Computed values

hybrid DFT (HSE06) predicts that Y2Co3Ge (space group P63/mmc) has a D(E) averaged from about 0.4 eV below to about 0.4 eV above E_F of 0.615 states/eV per atom.

DFT (r2SCAN) gives neutral antisite indium on the titanium sublattice (next to 2 Hf, 4 In and 6 Ti) in Hf2In3Ti4 (space group C2/m) (27-atom cell) a D(E) averaged from about 0.4 eV below to about 0.4 eV above E_F of 0.779 states/eV per atom.

r²SCAN+D3(BJ)+SOC predicts that GaLaRh (space group P4/nmm) has a formation energy from the elements of -0.83 eV atom⁻¹.

DFT (r2SCAN) gives a neutral vanadium vacancy in O4TaV (space group I-4m2) (30-atom cell) a mean outward NN displacement Δr around the defect of 0.162 Å and a maximum atomic displacement in the host lattice of 0.274 Å.

DFT-PBEsol predicts that a titanium-on-vanadium substitution (site 2 of 3) in vanadium sesquioxide (space group R-3) (6.25% Ti) has a length of lattice vector a of 4.789 Å, a unit cell dimension c of 14.73 Å, a mean dopant–neighbour distance over the 6 closest atoms of 1.986 Å and a relative change in mean atomic volume of 0.716 %.

DFT (r2SCAN) gives FeHgPd6 (space group P4/mmm) a D(E) averaged from about 0.4 eV below to about 0.4 eV above E_F of 0.725 states/eV per atom, a spin polarization near E_F of -25.77 % and a maximum local spin moment of 3.508 μ_B.

r²SCAN+D3(BJ)-ATM predicts that a (100)-oriented C4MoNb2Ti surface (space group I-4m2) (11.0 Å film) has a D(E) averaged from about 0.2 eV below to about 0.2 eV above E_F of 0.405 states/eV per atom.

DFT (r2SCAN) predicts that a (010)-oriented CoTa5 surface (space group Cmmm) (19.9 Å film) has a mean NN distance of 2.676 Å, an extent of the slab's atomic coordinates along the surface normal of 17.76 Å and a minimum distance between any two atoms of 2.516 Å.

r²SCAN+D3(BJ) predicts that a (001)-oriented CaLa2Zn surface (space group Immm) (12.3 Å film) has a work function φ of 2.55 eV.

DFT-PBEsol predicts that FeS4V4 (space group I4/m) has a D(E) averaged from about 0.4 eV below to about 0.4 eV above E_F of 0.716 states/eV per atom, a spin polarization near E_F of -3.69 %, a maximum local spin moment of 1.818 μ_B and a ΔH_mix relative to V5S4 (I4/m) and Fe5S4 (I4/m) of -26.90 meV/atom.

PET-MAD-S 1.6 (machine-learned potential) gives the (010) surface of PdGa3Sn (space group P21/m) (7.8 Å film) a specific surface energy of 0.71 J/m^2.

hybrid DFT (HSE06) predicts that a (11-20)-oriented IrKS2 surface (space group R3m) (12.9 Å film) has a conduction band minimum below the vacuum level of 2.57 eV.

DD-RSH-CAM gives a lanthanum-on-barium substitution (6-fold site) in Ba4HfO6 (space group R-3c) (1 in 16) a maximum local spin moment of 0.076 μ_B.

PET-MAD-S 1.6 (machine-learned potential) predicts that a rubidium-on-cesium substitution in Au3CsK2Sb2 (space group R-3m) (1 in 4) has a substitutional energy of 0.12 eV.

DFT (r2SCAN) predicts that a (100)-oriented Au3Sn2Sr surface (space group C2/m) (8.3 Å film) has a work function φ of 3.95 eV.

HSE12s predicts that a (0001)-oriented Ge4Ti6Zr surface (space group R-3m) (21.1 Å film) has a work function φ of 4.63 eV.

HSE12s gives AgHfZn (space group P-62m) a D(E) averaged from about 0.2 eV below to about 0.2 eV above E_F of 0.428 states/eV per atom.

HISS predicts that the (100) surface of HfZrAs2S2 (space group Imm2) (3.6 Å film) (remark: doubtful: it includes the strain energy of another functional's geometry) has a specific surface energy of 1.06 J/m^2.

hybrid DFT (HSE06) gives a neutral La vacancy in La2CrGa6 (space group Fm-3m) (36-atom cell) (remark: not the ground state; doubtful) a M_tot per cell of 10.44 μ_B and a maximum local spin moment of 3.202 μ_B.

hybrid DFT (HSE06) predicts that Ga3IrSc3 (space group C2/m) has a D(E) averaged from about 0.4 eV below to about 0.4 eV above E_F of 0.467 states/eV per atom.

HSE12s predicts that a (101)-oriented Mg2Y3 surface (space group P4/mmm) (10.9 Å film) has a work function φ of 3.25 eV.

GAM gives Mg4AgAu5InHg (space group P2/m) a volume of 19.6 Å3/atom.

PET-OMat-S (machine-learned potential) predicts that Pd3Rh (space group I4/mmm) has a volume of 15.0 Å3/atom.

hybrid DFT (HSE06) gives neutral antisite titanium on the palladium sublattice in BiGaPd2Ti2 (space group I-42d) (24-atom cell, from the pure elements) (remark: doubtful: it includes the strain energy of another functional's geometry) a ΔE_f of 2.99 eV.